DFT results

We ran DFT-HSE06 on La3Ni2Ge2 [Immm] and found that its lowest q = 0 optical phonon frequency ν_opt (minus sign if imaginary) is 47.95 1/cm. When hcp Ru [P6₃/mmc, No. 194] ((0001) biaxial strain, ε = -1.6%) is calculated with CHGNet 0.3.0 (machine-learned potential), the lowest q = 0 optical phonon frequency ν_opt (minus sign if imaginary) is 34.94 1/cm.